First-principles data

1. monoclinic Ga2O3, As_Ga defect, at the Ga site with 4 O neighbors (average distance 1.84 Å), spin moment 0 μB in the +2 charge state and 1 μB in the +1 charge state: HISS (remark: one charge is never the lowest (negative U); the host also self-traps holes; such barriers missed their lab check, and real ones can be far lower) classical capture barrier from the configuration-coordinate curves (hole capture at charge +1) 0.68 eV